DFT results

Calculations on Ga_C in 4H-silicon carbide (4H polytype, hexagonal (h) C site, charge +2, 3 unpaired electrons, no free-carrier scattering, 1e20 defects/cm³, averaged over directions) with PBEsol (partly with r2SCAN force constants) + T-matrix and Boltzmann transport (remark: the same calculation in r2SCAN missed its lab check on dopants that give free carriers; the defect's scattering is probably a little low; leaves out scattering by the defect's spin or reorientation; from a small supercell, whose images affect the defect strongly) yield a lattice thermal conductivity at 300 K (free paths limited by boundaries to 20 nm) of 23.4 W/(m K), a lattice thermal conductivity at 300 K (free paths limited by boundaries to 100 nm) of 48.1 W/(m K) and a lattice thermal conductivity at 300 K (free paths limited by boundaries to 1000 nm) of 79.2 W/(m K).